{"formula": "ordered CuAlSTe0.25Se0.75", "sg": "Pm", "xc": "DFT-HSE06", "mixing enthalpy with respect to Ama2 CuAlSTe and Ama2 CuAlSSe [meV/atom]": 13.70}